Calculated properties

Q: What does scalar-relativistic Hartree-Fock give for the magnesium–germanium neutral-atom pair in isolation (lowest state found, referenced to the free atoms) (remark: not checked against measurements)?
A: The interaction energy (0.5 Å apart) is 770.8 eV, the interaction energy (0.6 Å apart) is 456.5 eV, the interaction energy (0.7 Å apart) is 274.0 eV, the interaction energy (0.8 Å apart) is 162.8 eV, the interaction energy (0.9 Å apart) is 99.97 eV and the interaction energy (1 Å apart) is 64.28 eV.

Q: What does HSE06 give for S incorporated on the O sublattice (SO) in bixbyite In2O3 (space group Ia-3) (N↑ − N↓ equivalent to 0 μB at q = +6 and 1 μB at q = +5) (remark: it has rearranged away from the named sites; the same atoms are lower as another defect; a lower electronic state was found; one charge is never the lowest (negative U); an unsure charge correction; such values missed their lab check)?
A: The relaxation energy (charge +6, from the geometry of charge +5) is 3.22 eV.

Q: What does RPBE on r2SCAN geometries give for the N PKA in Si3N4 (β-Si3N4-type cell of 182 atoms at 0 K, single simulation with 17.2 eV transferred to an atom on a triad axis and bound to 3 Si atoms, momentum transfer ∥ [-0.01 0.26 -0.26 -1], 64° from the direction toward a bonded atom, along a line at a perpendicular distance of 1.5 Å from the N atom 2.4 Å in front) (remark: not checked against measurements)?
A: The potential energy over the perfect crystal's (at the trajectory's highest frame) is 13.14 eV.

Task: estimate the r2SCAN+rVV10 result for an O atom (bonded to C and Si, and to Ti of the surface) of intact adsorbed SiMe3(OEt) on clean TiN(100) surface (coverage = 0.86/nm2).
Answer: bond length O-C 1.44 Å, bond length O-Si 1.69 Å, bond length O-Ti (to the surface) 2.40 Å and height above the adsorbate-free surface's top heavy atom 2.3 Å

Task: estimate the ωB97X-D3(BJ) result for the reactant complex of the gas-phase ligand exchange Pt(MeCp)(CH3)3 + AlH3 → PtH(CH3)3 + AlH2(MeCp) (calculated as a singlet).
Answer: Al-C distance (bond that the reaction forms) 2.96 Å and Al-C Mayer bond order (bond that the reaction forms) 0.06

Q: What does r²SCAN give for an In atom (neighbours O at 2.08, 2.08, 2.15, 2.21 and 2.31 Å; nearest metal In at 3.00 Å) in amorphous InGaZnO4 of low density (5.24 g/cm³) (defect-free, quenched sample 6) (remark: not checked against measurements; a learned potential made the glass)?
A: The initial-state In 1s binding-energy shift (relative to its element's mean in the defect-free film) is 0.13 eV.

Task: estimate the HSE06 result for N on O's site in amorphous Ga-Zn oxide (Ga:Zn = 2:1) (at an O site originally bonded to Ga at 1.82 Å, Ga at 1.84 Å, Zn at 1.95 Å) (remark: a learned potential made the glass; not checked against measurements, and a related check on crystals missed; one site in one model).
Answer: transition level above valence band (+1/-1) 1.99 eV

Task: estimate the harmonic transition-state theory on optB88-vdW//rev-vdW-DF2 result for the reaction SiI3* → SiI2* + I* on Cu(111) (remark: the same calculation in rev-vdW-DF2 missed its lab check on barriers; the path may rise further; only an estimate, as no saddle converged; further bonds break past the saddle).
Answer: log10 of the forward rate constant in s⁻¹ (200 °C) 12.2, log10 of the forward rate constant in s⁻¹ (300 °C) 12.2, log10 of the forward rate constant in s⁻¹ (400 °C) 12.2 and log10 of the backward rate constant in s⁻¹ (300 °C, per site at unit coverages) 9.8